Within DFT-LDA, the (101) surface of Mg2Pd (I4/mcm) (10.5 Å film) is found to have a work function of 4.01 eV.
The (010) surface of La4AuBr5 (C2/m) (6.1 Å film) was studied in vdW-DF2, where its work function equals 2.87 eV.
The (110) surface of MoCu5 (P4/mmm) (5.4 Å film) was studied in HSE, where its work function equals 4.34 eV.
Within v2-sregTM, the tetragonal intermetallic CaPt$_{2}$GaSn(1 0 0) surface (P4/nmm, #129) (8.5 Å thick film) is found to have a work function of 3.98 eV.
The (100) surface of Cu7Al3 (C2/m) (6.4 Å film) was studied in r²SCAN, where its work function equals 4.47 eV.
A (110)-oriented film of intermetallic MgYAuCu (ca. 7 Å thick, outermost gold exchanged for lithium) was studied in GGA-PBEsol, where its work function equals 3.17 eV.
Within HSE, a (100)-oriented film of intermetallic Ti$_{3}$Ru$_{4}$Al (thickness ≈ 9 Å, indexed as {110} in the underlying cubic cell, Ag substituted for the outermost Al) (remark: doubtful: this k-mesh is coarse for a metal) is found to have a work function of 4.58 eV.
Within mBEEF, the orthorhombic intermetallic VCr(0 1 0) surface (Cmmm, #65) (4.1 Å thick film) is found to have a work function of 4.80 eV.
Within GGA-PBEsol, a (0 0 1) slab of tetragonal TiNb$_{4}$C$_{4}$ (titanium niobium carbide) (I4/m, #87) (4.4 Å thick film) is found to have a work function of 3.50 eV.
The (010) surface of La3RuSn (P21/m) (3.6 Å film) was studied in r²SCAN, where its work function equals 2.23 eV.
The (110) surface of Pd8Au2Te (C2/m) (11.6 Å film) was studied in GGA-PBEsol, where its work function equals 4.98 eV.
Within r²SCAN, the (100) surface of LaNi4Zn2 (I4/mmm) (9.3 Å film) is found to have a work function of 4.00 eV.